Simulation summary

1. Y₃ScSi₆N₈O₆ in Cm, monoclinic: MACE-MPA-0 (machine-learned potential) volume per atom 11.8 Å3/atom
2. Si₅C₃Ge₂ in Imm2, orthorhombic, +3% [001] uniaxial strain, lateral dimensions fixed: PET-MAD-S 1.6 (machine-learned potential) E_strain 9.745 meV per atom, uniaxial stress (+ tensile, − compressive) 7.504 GPa
3. AgCu₃O₂ in R3̄m, rhombohedral, P = 16 GPa: PBE volume per atom 12.7 Å3/atom
4. Ag5PS4I2 in Amm2: PBE CBM effective mass 0.20 m_e